DFT results

- Ta2Cu (Fmmm): r2SCAN meta-GGA density of states within about 0.2 eV of the Fermi energy 0.709 states/eV per atom, average Fermi velocity 4.862 10⁵ m/s
- Na<sub>4</sub>Y<sub>2</sub>ScInTe<sub>8</sub> (C2/m): MACE-MPA-0 (machine-learned potential) volume per atom 31.4 A^3/atom
- CdHgZn<sub>2</sub>S<sub>3</sub>Se (Cm): r2SCAN meta-GGA hole effective mass m<sub>h</sub>* harmonically averaged over directions 0.319 mₑ
- WRuCu (I4mm), -2% (110) biaxial strain: r2SCAN meta-GGA a-axis lattice constant 3.125 angstrom, cell length c 8.230 angstrom, density ρ 14.40 g/cc, average nearest-neighbor distance ⟨d<sub>NN</sub>⟩ 2.567 angstrom, minimum first-shell distance around W 2.573 angstrom, longest center-to-vertex distance in the W coordination polyhedron 3.125 angstrom